Simulation summary

We ran rev-vdW-DF2 on ordered Ga1.5Al0.5BN3 (space group Amm2, orthorhombic) (at 2 GPa) (remark: doubtful) and found that its hole effective mass (harmonic mean over directions) is 0.603 m_0.

When Si3As4 (space group P-43m) (on the lattice of Ge3As4) is calculated with DFT-PBE, the incompressibility is 40 GPa.

When Nb2CAs MAX phase (+1.5% biaxial strain in the (0001) plane) is calculated with DFT-PBEsol, the volume is 14.3 Å^3/atom.

When CuPdNiSn (space group F-43m) is calculated with PW91, the DOS within ~0.2 eV of E_F is 0.502 states/eV per atom and the ⟨v_F⟩ is 6.947 10⁵ m/s.

When rock-salt caesium chloride (space group Fm-3m, cubic) is calculated with rSCAN (remark: doubtful), the hole effective mass (harmonic mean over directions) is 2.094 m_0.

When InAl2BN4 (space group P3m1) is calculated with DFT-PBE, the volume is 10.8 Å^3/atom.

We ran DFT (LDA) on Lu2GaScO6 (space group P-6m2, hexagonal) and found that its average electron effective mass is 0.83 m_0.

When Pd3Ru2PtSi3 (space group Amm2, orthorhombic) (-1% biaxial strain in the (001) plane) is calculated with DFT-PBE, the DOS within ~0.2 eV of E_F is 0.576 states/eV per atom, the strain-induced change in total energy is 1.623 meV per atom and the average in-plane stress (tensile positive) is -1.754 GPa.

When WRuIrCo (space group Pmmm) (on the lattice of NbRuIrCo) is calculated with DFT-PBE, the magnetic moment is 0.00 μ_B/atom.

We ran DFT (LDA) on HfZrO4 (space group Pmmn) (+0.8% biaxial strain in the (001) plane) and found that its strain-induced change in total energy is 2.408 meV per atom and its average in-plane stress (tensile positive) is 4.891 GPa.

We ran revPBE on LuZrPtAu3 (space group Cm, monoclinic) (at 16 GPa) and found that its total density of states (TDOS) at E_F is 0.339 states/eV per atom.

When Cd2SnZnO4 (space group Pm, monoclinic) (+1.2% biaxial strain in the (001) plane) is calculated with r²SCAN+D3(BJ), the volume is 14.8 Å^3/atom.

We ran PET-OMAD-S+D3(BJ) (machine-learned potential) on ordered KO3Br0.5Cl0.5 (space group R3m, rhombohedral) (+1.2% uniaxial strain along [1-100]) and found that its strain-induced change in total energy is 0.231 meV per atom and its stress along the uniaxial loading direction (positive for tension) is 0.399 GPa.

We ran DFT-PBE on Ir3ZnN (space group Pm-3m) and found that its density ρ is 16.14 g/cm³, its average nearest-neighbour interatomic distance is 2.204 angstrom, its unit-cell edge length a is 4.071 angstrom and its average distance from the Zn site to its 12 nearest neighbors is 2.879 angstrom.

When ordered Hf0.25Zr0.5Ti0.25O2 (space group I-42m, tetragonal) is calculated with DFT-HSE06, the calculated lowest direct bandgap is 5.345 eV.

We ran WC on ordered Zr0.5Ti0.5N (space group R-3m, rhombohedral) (at 10 GPa) and found that its DOS within ~0.2 eV of E_F is 0.381 states/eV per atom.